1. RbNaCdO<sub>2</sub> (C2/c): DD-r2SCANH calculated bandgap 3.64 eV
2. hexagonal GaN: mBJ power reflection coefficient at 589 nm 13.74 %, RI at 589 nm 2.178, k (589 nm) 0.000, RI at 193 nm 2.750 [measured: refractive index = 2.3 (wurtzite, 300 K)]
3. PbRuTeO<sub>6</sub> (P312): HLE16 largest single-site spin moment (m<sub>max</sub>) 1.616 μB
4. LiCd<sub>2</sub>GaS<sub>4</sub> (I-42m): PBEsol electron effective mass m* 0.21 m_e
5. (110)-oriented Hf<sub>6</sub>N<sub>5</sub> surface (C2/m), film 4.6 angstroms in thickness: PBEsol work function Φ 3.68 eV
6. KTaN2 (I-42d): PBEsol second-order elastic constant C<sub>13</sub> 40.70 GPa, second-order elastic constant C<sub>33</sub> 77.52 GPa, second-order elastic constant C<sub>44</sub> 26.96 GPa, ν (Hill average) 0.285, longitudinal wave velocity of the polycrystalline aggregate 4.095 km s⁻¹, polycrystalline shear wave velocity 2.247 km s⁻¹
7. (11-20)-oriented RuRhCoAl surface (P3m1), film 8.2 angstroms in thickness: LDA (remark: doubtful: it includes the strain energy of another functional's geometry) surface energy σ 2.64 J m-2
8. (110)-oriented Ga<sub>8</sub>Sn surface (I4/mmm), film 12.3 angstroms in thickness: PBEsol mean NN distance 2.845 Å, slab thickness d between the centres of the outermost atoms 10.25 Å, minimum distance between any two atoms 2.775 Å
9. Zr4TiZn (P4/mmm): MACE-MPA-0 (machine-learned potential) (remark: doubtful: it relaxed to a cell whose proportions differ from the given one's by over 8%) second-order elastic constant C<sub>44</sub> 59.43 GPa, ν (Hill average) 0.362, longitudinal wave velocity of the polycrystalline aggregate 4.595 km s⁻¹, polycrystalline shear wave velocity 2.139 km s⁻¹, Debye temperature from elastic constants 260.6 K
10. ScBr<sub>3</sub> (R-3), two-dimensional crystal, 4-layer-thick film: HSE12 conduction band minimum below the vacuum level 3.54 eV
11. SrHgPb (P6<sub>3</sub>mc): r2SCAN-L (remark: doubtful) DOS near E<sub>F</sub> (about ±0.2 eV) 0.249 states/eV per atom
12. ordered Hf<sub>1.5</sub>Ti<sub>0.5</sub>CN (P4/mmm), neutral Ti vacancy, 32-atom supercell, elemental reference states: HSE06 (remark: doubtful: it includes the strain energy of another functional's geometry) E<sub>form</sub> 3.44 eV
13. (111)-oriented Rb<sub>2</sub>MnI<sub>6</sub> surface (Fm-3m), film 6.4 angstroms in thickness: HSE06 net spin moment 0.33 Bohr magnetons per atom
14. (111)-oriented Li<sub>2</sub>PtH<sub>6</sub> surface (Fm-3m), film 11.4 angstroms in thickness: HSE06 ionization potential (IP) 6.85 eV
15. ordered ZnGeSb<sub>0.5</sub>As<sub>1.5</sub> (C2): PBEsol K<sub>0</sub> 63 GPa
16. Hf<sub>3</sub>TaNi<sub>2</sub> (Fmm2): BEEF-vdW (remark: doubtful: it includes the strain energy of another functional's geometry) enthalpy of formation -0.29 eV/atom